Calculated properties

Calculations on AlZn$_2$SrGe in Fmm2, No. 42 with HSE06 yield a DOS within ~0.4 eV of E$_F$ of 0.196 states/eV per atom and a largest normal-mode wavenumber at the simulation cell's Brillouin-zone center of 322.9 cm-1.
With r2SCAN, we obtain for magnetite (Fe3O4) in Fd-3m (at 10 GPa) a DOS within ~0.4 eV of E$_F$ of 0.438 states/eV per atom and a spin polarisation near the Fermi level of -99.37 %.
With MS-B86bl, we obtain for Al$_2$NbTi$_5$C$_4$ in P3m1, No. 156 a DOS within ~0.4 eV of E$_F$ of 0.322 states/eV per atom.
Calculations on Nb3WO8 in R3m with r²SCAN+D3(BJ) yield a DOS within ~0.4 eV of E$_F$ of 0.532 states/eV per atom and a largest normal-mode wavenumber at the simulation cell's Brillouin-zone center of 730.2 cm-1.
With r2SCAN, we obtain for Y6C2NO3 in C2/m (at 6 GPa) a DOS within ~0.4 eV of E$_F$ of 0.129 states/eV per atom.
With GFN1-xTB (tight binding), we obtain for Ti$_3$SnS$_8$ in C2/m, No. 12 (remark: doubtful: it relaxed to a cell whose proportions differ from the given one's by over 8%) a DOS within ~0.4 eV of E$_F$ of 0.776 states/eV per atom.
Calculations on Ti$_2$NbTa$_3$C$_6$ in P3m1, No. 156 with HSE06 yield a DOS within ~0.4 eV of E$_F$ of 0.243 states/eV per atom.
Calculations on Ti2NbMo3 in Pm with r²SCAN+rVV10 yield a DOS within ~0.4 eV of E$_F$ of 0.862 states/eV per atom.
Calculations on Pt$_2$MnMg in Pmmm, No. 47 (external pressure of 4.5 GPa) with LDA (VWN) yield a DOS within ~0.4 eV of E$_F$ of 0.400 states/eV per atom and a largest atomic spin magnetic moment of 3.744 Bohr magnetons.
Calculations on Au$_9$Pt$_2$Ni in C2/m, No. 12 (biaxially strained by -1.5% in the (001) plane) with HSE06 yield a DOS within ~0.4 eV of E$_F$ of 0.346 states/eV per atom, an E$_{strain}$ of 5.462 meV per atom and an average in-plane stress (tensile positive) of -3.744 GPa.
Calculations on CuV$_5$ in P2/m, No. 10 with LDA yield a DOS within ~0.4 eV of E$_F$ of 1.186 states/eV per atom.
With LDA, we obtain for Mo$_2$VP$_3$ in R32, No. 155 a DOS within ~0.4 eV of E$_F$ of 0.496 states/eV per atom and an excess enthalpy over a mechanical mixture of P-6m2 MoP and P-6m2 VP of -6.020 meV per atom.
With PBEsol, we obtain for NiRhHgMg$_3$ in C2, No. 5 a DOS within ~0.4 eV of E$_F$ of 0.471 states/eV per atom, a polycrystalline shear modulus in the Voigt-Reuss-Hill approximation of 27.43 GPa, a VRH Young's modulus of 72.42 GPa, a largest normal-mode wavenumber at the simulation cell's Brillouin-zone center of 318.4 cm-1, an excess enthalpy over a mechanical mixture of I422 Mg$_4$RhNi and I422 Hg$_4$RhNi of -55.02 meV per atom and a Poisson's ratio (Voigt–Reuss–Hill average) of 0.320.
Calculations on Ag$_4$S$_3$ in I4$_1$/amd, No. 141 with HSE06 yield a DOS within ~0.4 eV of E$_F$ of 0.352 states/eV per atom.
Calculations on V$_4$C$_2$AsP$_3$ in Pm, No. 6 with BEEF-vdW yield a DOS within ~0.4 eV of E$_F$ of 0.476 states/eV per atom.
With PBEsol, we obtain for Pb$_3$Y$_6$O$_2$ in I4/mmm, No. 139 a DOS within ~0.4 eV of E$_F$ of 0.521 states/eV per atom.
With PBEsol, we obtain for AlCa$_3$O in Pm-3m, No. 221 a DOS within ~0.4 eV of E$_F$ of 0.566 states/eV per atom.
Calculations on Ag$_3$SbO$_4$ in P-43n, No. 218 with PBEsol yield a DOS within ~0.4 eV of E$_F$ of 0.400 states/eV per atom and a largest normal-mode wavenumber at the simulation cell's Brillouin-zone center of 618.4 cm-1.
Calculations on ZnAu$_5$ in P2/m, No. 10 with HSE06 yield a DOS within ~0.4 eV of E$_F$ of 0.235 states/eV per atom.
Calculations on Ag$_2$InY$_3$ in P-3m1, No. 164 with LDA yield a DOS within ~0.4 eV of E$_F$ of 0.877 states/eV per atom, an excess enthalpy over a mechanical mixture of Pm-3m YAg and Pm-3m YIn of -4.618 meV per atom and a largest normal-mode wavenumber at the simulation cell's Brillouin-zone center of 180.8 cm-1.
Calculations on W2C in I4/mcm with PBEsol yield a DOS within ~0.4 eV of E$_F$ of 0.525 states/eV per atom and a largest normal-mode wavenumber at the simulation cell's Brillouin-zone center of 662.6 cm-1.
Calculations on MoNbVP$_3$ in R3, No. 146 with optB86b-vdW yield a DOS within ~0.4 eV of E$_F$ of 0.480 states/eV per atom.
With LDA, we obtain for B2 ScRu in Pm-3m a DOS within ~0.4 eV of E$_F$ of 0.868 states/eV per atom.
Calculations on AlFeRe$_2$ in Pmmm, No. 47 with mTASK yield a DOS within ~0.4 eV of E$_F$ of 0.593 states/eV per atom, a spin polarisation near the Fermi level of -23.76 % and a largest atomic spin magnetic moment of 2.797 Bohr magnetons.
Calculations on AlInScZr in I4/mmm, No. 139 with PBEsol yield a DOS within ~0.4 eV of E$_F$ of 0.801 states/eV per atom, a polycrystalline shear modulus in the Voigt-Reuss-Hill approximation of 51.08 GPa, a VRH Young's modulus of 129.3 GPa, a largest normal-mode wavenumber at the simulation cell's Brillouin-zone center of 300.3 cm-1, an excess enthalpy over a mechanical mixture of P4/mmm Zr$_2$InAl and P4/mmm Sc$_2$InAl of 19.74 meV per atom and a Poisson's ratio (Voigt–Reuss–Hill average) of 0.266.
With r2SCAN, we obtain for InAlCu$_2$Nb$_8$ in P422, No. 89 a DOS within ~0.4 eV of E$_F$ of 0.814 states/eV per atom, a largest normal-mode wavenumber at the simulation cell's Brillouin-zone center of 423.1 cm-1 and an excess enthalpy over a mechanical mixture of I422 Nb$_4$CuIn and I422 Nb$_4$CuAl of -11.21 meV per atom.
Calculations on Pb2Sn3HgTe6 in Cm with r2SCAN yield a DOS within ~0.4 eV of E$_F$ of 0.283 states/eV per atom.
With PBEsol, we obtain for TaRu3Si2 in P4/mmm a DOS within ~0.4 eV of E$_F$ of 0.514 states/eV per atom.
Calculations on PbAuZr in P-6m2, No. 187 (using the ZrAuGa cell parameters) with HSE06 yield a DOS within ~0.4 eV of E$_F$ of 0.380 states/eV per atom.
With LDA, we obtain for SnInPt$_{10}$ in C2/m, No. 12 a DOS within ~0.4 eV of E$_F$ of 0.860 states/eV per atom.
Calculations on ScZrSb in P4/nmm, No. 129 with LDA yield a DOS within ~0.4 eV of E$_F$ of 0.926 states/eV per atom.
With r2SCAN, we obtain for In$_3$Sc$_6$CdMg$_2$ in C2/m, No. 12 (biaxially strained by +2.4% in the (100) plane) a DOS within ~0.4 eV of E$_F$ of 0.817 states/eV per atom, an E$_{strain}$ of 7.549 meV per atom and an average in-plane stress (tensile positive) of 1.708 GPa.